Computed values

At the LDA level, trigonal InGaP<sub>2</sub> in #156 shows a formation energy from the elements of -0.28 eV atom⁻¹.

According to GGA-PBE, tetragonal Y<sub>2</sub>CrSn<sub>8</sub> in #123 has a magnetization M of 0.00 μ_B/atom.

At the PBE+D3(BJ) level, monoclinic Hf<sub>3</sub>TiS<sub>8</sub> in #10 shows a lowest zone-centre optic mode frequency (negative when imaginary) of 31.61 cm⁻¹.

At the GGA-PBE level, RbKCa2F6 in Fm-3m shows a Poisson's ratio (Voigt–Reuss–Hill average) of 0.271, a longitudinal wave speed c<sub>L</sub> in a polycrystal of 5.310 km/s, a transverse wave speed c<sub>T</sub> in a polycrystalline solid of 2.976 km/s and a Debye temperature from elastic constants of 375.4 K.